Simulation summary

Q: What does r2SCAN+U give for KTl2MoF6 [Fm-3m]?
A: The nearest neighbours (Mo–F) is 2.05 Å, the nearest neighbours (K–F) is 2.47 Å and the nearest neighbours (Tl–F) is 3.21 Å.

Task: estimate the HSE06 result for electrons in TmMgSn [I4/mmm].
Answer: Seebeck coefficient at 300 K (doping 1e+18 per cm³) 0 μV/K, Seebeck coefficient at 300 K (doping 1e+19 per cm³) 0 μV/K, Seebeck coefficient at 300 K (doping 1e+20 per cm³) 0 μV/K and Seebeck coefficient at 300 K (doping 1e+21 per cm³) -4 μV/K

Task: estimate the r2SCAN result for olivine Mn2GeS4.
Answer: highest phonon frequency 432 cm-1, highest longitudinal phonon frequency at gamma 432 cm-1, mean phonon frequency 206 cm-1, Debye temperature of the mean phonon frequency 396 K, widest phonon gap 64 cm-1 and zero point energy 38.4 meV/atom

Task: estimate the r2SCAN+rVV10 result for Gd2TeS2 [P-3m1] (T = 300 K).
Answer: frequency below which heat is carried (50%) 52 cm-1 and frequency below which heat is carried (90%) 104 cm-1

Task: estimate the r2SCAN+U result for BaNiP2O7 [P-1].
Answer: mean on site force constant (Ba) 95 N/m, mean on site force constant (Ni) 200 N/m, mean on site force constant (P) 1016 N/m and mean on site force constant (O) 354 N/m

Q: What does HSE06 with spin–orbit coupling give for electrons in NaGeTaO5 [C2/c]?
A: The Seebeck coefficient at 300 K (doping 1e+18 per cm³) is -458 μV/K, the Seebeck coefficient at 300 K (doping 1e+19 per cm³) is -265 μV/K, the Seebeck coefficient at 300 K (doping 1e+20 per cm³) is -104 μV/K and the Seebeck coefficient at 300 K (doping 1e+21 per cm³) is -44 μV/K.

Q: What does r2SCAN with spin–orbit coupling give for electrons in SrSn4Te5 [Immm] (remark: The undoped crystal's own electrons and holes change the coefficient by 10 μV/K or more up to 10¹⁸ per cm³ at 600 K and up to 10¹⁹ at 900 K, and the second set's often at heavier doping and lower temperature too. Those values hang on the gap, and on giving electrons and holes the same relaxation time. r2SCAN usually makes a gap too narrow. HSE06 gives these bands a gap of 0.48 eV)?
A: The Seebeck coefficient at 600 K (doping 1e+18 per cm³) is -345 μV/K, the Seebeck coefficient at 600 K (doping 1e+19 per cm³) is -328 μV/K, the Seebeck coefficient at 600 K (doping 1e+20 per cm³) is -178 μV/K and the Seebeck coefficient at 600 K (doping 1e+21 per cm³) is -86 μV/K.

Task: estimate the r2SCAN with spin–orbit coupling result for electrons in SbSBr [Pnma].
Answer: Seebeck coefficient at 600 K (doping 1e+18 per cm³) -631 μV/K, Seebeck coefficient at 600 K (doping 1e+19 per cm³) -433 μV/K, Seebeck coefficient at 600 K (doping 1e+20 per cm³) -236 μV/K and Seebeck coefficient at 600 K (doping 1e+21 per cm³) -56 μV/K

Q: What does r2SCAN with spin–orbit coupling give for electrons in SrAg6F8 [R-3] (remark: The undoped crystal's own electrons and holes change the coefficient by 10 μV/K or more up to 10¹⁸ per cm³ at 900 K, and the second set's often at heavier doping and lower temperature too. Those values hang on the gap, and on giving electrons and holes the same relaxation time. r2SCAN usually makes a gap too narrow. HSE06 gives these bands a gap of 2.39 eV)?
A: The Seebeck coefficient at 900 K (doping 1e+18 per cm³) is -557 μV/K, the Seebeck coefficient at 900 K (doping 1e+19 per cm³) is -380 μV/K, the Seebeck coefficient at 900 K (doping 1e+20 per cm³) is -192 μV/K and the Seebeck coefficient at 900 K (doping 1e+21 per cm³) is -59 μV/K.

Task: estimate the r2SCAN result for LiLuF4 [I41/a] (T = 300 K).
Answer: frequency below which heat is carried (50%) 46 cm-1 and frequency below which heat is carried (90%) 176 cm-1

Q: What does r2SCAN give for beta-FeP4 [C2/c] (at 600 K)?
A: The lattice thermal conductivity is 22 W/(m K), the isotopically pure lattice thermal conductivity is 22 W/(m K), the lattice thermal conductivity in 100 nm grains is 14 W/(m K), the lattice thermal diffusivity is 8.1 mm²/s, the isochoric heat capacity is 2.69 MJ/(m³ K) and the heat capacity weighted anharmonic linewidth percent of frequency is 0.45.

Task: estimate the r2SCAN+U result for Sr3Fe2O4Cl2 [I4/mmm] (T = 600 K).
Answer: cubic forces at classical thermal displacements percent of harmonic 23, four phonon percent of heat carrying phonons scattering 15 and tunnelling percent of conductivity 22